compound & space group & functional & lattice constant a [Å] & b-axis length [Å] & cell parameter along the c axis [Å] & ∠(a, c) [degrees] \\
\hline
monoclinic BaKB₅O₉ & No. 14 & r2SCANh & 6.678 & 14.490 & 8.476 & 104.51 \\